Simulation summary

## CoRh2Pd12 (C2/m)
HISS results
spin polarization near the Fermi level: -65.09 %
maximum spin magnetic moment on a single atom: 2.514 Bohr magnetons

## tetragonal CaFe₂SiP (I4mm, tetragonal), neutral vacancy on the Ca sublattice (VCa), 25-site supercell
r²SCAN+rVV10 results
spin polarization near the Fermi level: -1.49 %
maximum spin magnetic moment on a single atom: 2.430 Bohr magnetons